Task: estimate the r2SCAN+U result for BiFeO4 (bismuth iron oxide) [I41md].
Answer: formation energy per atom -1.26 eV atom⁻¹

Task: estimate the HSE06+D3 result for Bi3InSe6 [R3m].
Answer: formation energy per atom -0.47 eV atom⁻¹

Q: What does r2SCAN+rVV10 give for Co7Ta6 mu phase?
A: The formation energy per atom is -0.14 eV atom⁻¹.

Task: estimate the DFT (r2SCAN) result for the Y-Ir-Ga compound Y2IrGa3 [Cm].
Answer: formation energy per atom -0.83 eV atom⁻¹

Task: estimate the r2SCAN+rVV10 result for kesterite Ag2SnTe4Zn.
Answer: formation energy per atom -0.23 eV atom⁻¹

Task: estimate the DFT (r2SCAN) result for N2SSc3 [P-3m1].
Answer: formation energy per atom -2.13 eV atom⁻¹

Q: What does DFT (r2SCAN) give for Ho4Mn3RuSi4 (holmium manganese ruthenium silicide) [P-4m2]?
A: The formation energy per atom is -0.72 eV atom⁻¹.

Task: estimate the r2SCAN+D4 result for the Ti-W compound TiW5 [Cmmm].
Answer: formation energy per atom -0.04 eV atom⁻¹

Task: estimate the DFT (r2SCAN) result for LiVAs (lithium vanadium arsenide) [P4/nmm].
Answer: formation energy per atom -0.69 eV atom⁻¹

Q: What does r2SCAN+rVV10 give for Pb2SSe [R-3m]?
A: The formation energy per atom is -0.67 eV atom⁻¹.

Task: estimate the DFT (r2SCAN) result for the Li-Ni-Cu compound LiNiCu3 [Cmcm].
Answer: formation energy per atom 0.03 eV atom⁻¹

Q: What does r2SCANh give for monoclinic Li2O3Sn [C2/c]?
A: The formation energy per atom is -2.06 eV atom⁻¹.

Q: What does DFT (r2SCAN) give for Ag2AuF (silver gold fluoride) [R3m]?
A: The formation energy per atom is -0.64 eV atom⁻¹.

Task: estimate the DFT (r2SCAN) result for La2ZnFeO6 (lanthanum zinc iron oxide) [R-3].
Answer: formation energy per atom -2.69 eV atom⁻¹

Task: estimate the DFT (r2SCAN) result for KNaO5SmTa [P4/nmm].
Answer: formation energy per atom -2.99 eV atom⁻¹

Experiment gives O2Se (P42/mbc) a formation enthalpy of -230 kJ/mol (298 K).
Q: What does r2SCAN+rVV10 give for O2Se [P42/mbc]?
A: The formation energy per atom is -0.75 eV atom⁻¹.

Task: estimate the r2SCAN+rVV10 result for Ag2CdS3SeSi [Pc].
Answer: formation energy per atom -0.52 eV atom⁻¹

Task: estimate the r2SCAN+U result for Ba3Mn2O8 (barium manganese oxide) [R-3m].
Answer: formation energy per atom -2.46 eV atom⁻¹

Task: estimate the DFT (r2SCAN) result for Ge3Mn10Si3 [P-62m].
Answer: formation energy per atom -0.27 eV atom⁻¹

Task: estimate the DFT-PBEsol result for Ti2CuSb3 (titanium copper antimonide) [P-4m2].
Answer: formation energy per atom -0.35 eV atom⁻¹

Task: estimate the hybrid DFT (HSE06) result for MgN6 [Fddd].
Answer: formation energy per atom 0.18 eV atom⁻¹

Task: estimate the DFT (r2SCAN) result for Rb6KO (rubidium potassium oxide) [C2/c].
Answer: formation energy per atom -0.41 eV atom⁻¹

Task: estimate the DFT (r2SCAN) result for YCoSb2 (yttrium cobalt antimonide) [P4/nmm].
Answer: formation energy per atom -0.64 eV atom⁻¹

Q: What does HSE06+D3 give for AsGaInP [R3m]?
A: The formation energy per atom is -0.31 eV atom⁻¹.

Task: estimate the DFT-PBEsol result for the Ti-Nb-Sn compound Ti2NbSn [Cmcm].
Answer: formation energy per atom -0.36 eV atom⁻¹

Q: What does DFT (r2SCAN) give for beta-Li3O4Ta [C2/c]?
A: The formation energy per atom is -2.71 eV atom⁻¹.

Q: What does r2SCAN+rVV10 give for CaPtP (calcium platinum phosphide) [P63/mmc]?
A: The formation energy per atom is -1.24 eV atom⁻¹.

Q: What does rev-vdW-DF2 give for KSbO3 [R-3]?
A: The formation energy per atom is -1.71 eV atom⁻¹.

Q: What does DFT (r2SCAN) give for AgAlSiTe4 [I-4]?
A: The formation energy per atom is -0.29 eV atom⁻¹.

As measured, HfSi (Pnma) has a formation enthalpy of -142 kJ/mol (298 K).
Q: What does DFT (r2SCAN) give for FeB-type HfSi [Pnma]?
A: The formation energy per atom is -0.86 eV atom⁻¹.

Task: estimate the hybrid DFT (HSE06) result for MgCdSe2 (magnesium cadmium selenide) [Pna21].
Answer: formation energy per atom -1.09 eV atom⁻¹

Q: What does r2SCAN+rVV10 give for SrGa4Se7 [Pmn21]?
A: The formation energy per atom is -0.96 eV atom⁻¹.